Within DFT-PBEsol, Fe8Co4NiPd3 in Pmm2 is found to have a mean distance from Pd to its 12 nearest neighbours of 2.577 Å.
PdRu3 in Imm2, No. 44 was studied in DFT-PBEsol, where its mean distance from Pd to its 12 nearest neighbours equals 2.685 Å.
Pt6LiPd3 in Pm, No. 6 was studied in DFT-PBEsol, where its mean distance from Pd to its 12 nearest neighbours equals 2.738 Å and its mean distance from Li to its 12 nearest neighbours equals 2.712 Å.